- TaMoN (space group P4/nmm): r2SCAN meta-GGA magnetic moment 0.00 μB per atom
- LiIrSi (space group P4/nmm): r2SCAN meta-GGA crystallographic density D_x 7.74 g/cm³, atomisation energy per atom 5.11 eV per atom, electronic density of states at the Fermi level N(E_F) 0.197 per eV per atom
- CaFe3O6 (space group C2/c): r2SCAN meta-GGA crystallographic density D_x 4.28 g/cm³, atomisation energy per atom 5.24 eV per atom
- Rb2K4Te3 (space group I4/mmm): r2SCAN meta-GGA volume per atom 47.7 Å3/atom
- NpF4 (space group I422): r2SCAN meta-GGA largest local moment 2.64 μB, net magnetization 0.51 T, energy of the lowest non-ferromagnetic order relative to the ferromagnetic state 3.7 meV per magnetic atom
- Fe2ClF5 (space group C2): r²SCAN+U crystallographic density D_x 3.73 g/cm³, E_hull (compound itself excluded from the hull) 72 meV/atom
- CoCl2·2H2O (space group C2/m): r2SCAN meta-GGA formation energy -1.05 eV per atom [measured: formation enthalpy = -220.6 kcal/mol for CoCl2(H2O)2 (298.15 K)]
- TlTaCl6 (space group P-31c): DFT (PBE) computed VBM–CBM gap 2.95 eV